Computed values

Calculations on a C atom (bonded to H and 2 C) of intact adsorbed hexafluoroacetylacetone (enol) on bare monoclinic HfO2(-111) (coverage 0.76 per nm²) with r²SCAN ΔSCF on r²SCAN+rVV10 geometries (remark: its lab check passed, but had no case like this; at best metastable, as a reacted form is lower) yield a C 1s BE (vs. E_vac of the adsorbate-free surface, one-point calibration to experiment) of 289.71 eV. Calculations on a C atom (bonded to 3 H and C) of intact adsorbed EtOH on amorphous Al2O3 with 7.2 F atoms/nm² (adsorption density 0.90 nm⁻²) with PBEsol ΔSCF on r²SCAN+rVV10 geometries (remark: its lab check passed, but had no case like this; one small patch, and a learned potential made the glass; the surface is metastable, as it has a lower form) yield a C 1s BE (vs. E_vac of the adsorbate-free surface, one-point calibration to experiment) of 291.53 eV.